Simulation summary

Crystal & Symmetry & Case & Functional & Remark & Result \\
\hline
barium zirconium niobium oxide Ba$_{2}$ZrNbO$_{6}$ & #123 & - & PBE & - & density 6.329 g/cm³; mean distance to the nearest neighbour 2.243 Å; lattice constant a 4.172 Å; lattice constant c 8.362 Å; mean distance from the Nb site to its 6 nearest neighbours 2.071 Å \\
TiWN & Cm & -2.25% biaxial strain in the (001) plane, other dimensions held & rev-vdW-DF2 & - & density of states within about 0.2 eV of the Fermi level 0.348 states/eV per atom \\
Sr2ZrPbO6 & Pmm2 & - & r2SCAN & doubtful: it includes the strain energy of another functional's geometry & formation energy -2.72 eV/atom \\
Ga$_{2}$GeSiO$_{7}$ & #8 & - & r2SCAN+D3(BJ)-ATM & doubtful: it includes the strain energy of another functional's geometry & formation energy -2.24 eV/atom \\